Crystal & Space group & Method & Calculated direct gap E$_{g}$^dir [eV] \\
\hline
K$_{2}$PdH$_{6}$ & Fm$\bar{3}$m & DFT (r2SCAN) & 3.87 \\